First-principles data

Crystal, System, Theory, Remark, Electron work function [eV]
PtSe, freestanding sheet, GGA-PBEsol, -, 4.99
TiPS4, freestanding sheet, GGA-PBEsol, -, 4.98
VPtS2Se2, freestanding sheet, GGA-PBE, -, 5.32
TaWMoS6, "freestanding sheet, both in-plane lattice constants changed by +2.4%", r2SCAN+SOC, -, 5.95
ZrSeTe, "freestanding sheet, both in-plane lattice constants changed by -3%", GGA-PBE, doubtful, 4.82
Lu2CNIBr, freestanding sheet, GGA-PBEsol, doubtful, 4.59
tungsten diselenide, "freestanding sheet, both in-plane lattice constants changed by +1.2%", r²SCAN, -, 5.28
TiSnSe4, freestanding sheet, GGA-PBEsol, -, 5.77
ordered Hf0.5Zr0.5TeSe, "freestanding sheet, both in-plane lattice constants changed by -0.8%", GGA-PBE, doubtful, 4.86
V2Se3Te, "sheet, +1.2% biaxial strain in its plane", GGA-PBEsol, doubtful, 5.10
ordered TiS0.5Se1.5, freestanding sheet, HSE03, doubtful: this k-mesh is coarse for a metal, 5.27
LaZrBr2, "freestanding sheet, both in-plane lattice constants changed by +2.4%", GGA-PBE, doubtful, 4.25
diindium tritelluride, freestanding sheet, revPBE, -, 5.34
niobium diselenide, "freestanding sheet, both in-plane lattice constants changed by -2.4%", r²SCAN, -, 5.63
Fe2SbCl, freestanding sheet, GGA-PBE, doubtful, 4.92
MoTe2, "sheet, +2% uniaxial strain in its plane, at right angles to a shortest lattice vector, other dimensions held", GGA-PBE, -, 4.52